DFT results

## LiMgN (R-3m, no. 166)
r2SCAN+rVV10 results
volume: 10.3 Å³ per atom

## BaY2PdO5 (P4/mbm)
r²SCAN results
net moment: 0.00 μB per atom

## AgF<sub>5</sub>MgPb (Pbcn, no. 60)
r²SCAN results
energy of formation: -2.69 eV per atom

## Pb(IO3)F (Pm)
r²SCAN results
net moment: 0.00 μB per atom

## BrClI (P2<sub>1</sub>/c, no. 14)
r2SCAN+rVV10 results
density: 4.06 g/cm³
energy above competing phases: 48 meV/atom
cohesive energy: 1.56 eV/atom

## PtCuInSn (P3m1)
GGA-PBEsol results
density: 10.65 g/cm³
states at Fermi level: 0.47 per eV per atom

## BaH<sub>2</sub>I<sub>2</sub>S (Pnma, no. 62)
r²SCAN results
electronic permittivity by r2SCAN: 3.79

## AlCaO<sub>4</sub>Y (Cmcm, no. 63)
r2SCAN, averaged at 300 K results
mean hole mass: 1.22 mₑ

## cubic perovskite Br<sub>3</sub>CsGe
HSE results
calculated least direct gap: 1.02 eV

## Al<sub>4</sub>GaSb<sub>5</sub> (Imm2, no. 44)
r2SCAN+rVV10 results
net moment: 0.00 μB per atom

## Na2Ga2As2O7 (P-3)
r2SCAN+rVV10 results
energy of formation: -1.84 eV per atom

## Pb<sub>2</sub>Se<sub>4</sub>Th (I-42d, no. 122)
r2SCAN+rVV10 results
remark: without LO-TO splitting
top optical phonon: 177 cm⁻¹